Simulation summary

crystal, space group, case, theory, remark, magnetic moment per atom [Bohr magnetons per atom]
H2MnOCl2 (100), "Pnma, #62", thickness t = 4.4 Å, HSE12, -, 0.8
VRe2O8, P-3m1, -, vdW-DF2, -, 0.3
Pt6Ni5P (001), "Immm, #71", thickness t = 5.7 Å, r²SCAN+rVV10, -, 0.5
MnCuIn2, "P4/mmm, #123", -, HISS, doubtful: it relaxed to a cell whose proportions differ from the given one's by over 8%, 1.1
Ni2AgIn2, -, "(11-20)-oriented film, roughly 9 Å in thickness, outermost Ag sites occupied by Co", PBEsol, -, 0.2
CaPuO4, "R-3m, #166", -, PBEsol+U+SOC, -, 0.3
Tl2MnCl2Br4, "I4/mmm, #139", -, HISS, -, 0.3
Fe4Co (001), "Fmmm, #69", thickness t = 9.9 Å, BEEF-vdW, -, 2.5
Cs2TlMnCl6, -, "(110) film, about 8 Å thick (on the ordered crystal's own axes)", r2SCAN, -, 0.4
RuCo4Cu3, "Pmmm, #47", -, PBEsol, -, 0.9
Ag4Fe2Sn2Se7S, "Pm, #6", -, PBEsol, not the ground state, 0.5
Mo2CoRh5, "Amm2, #38", -, PBEsol, -, 0.1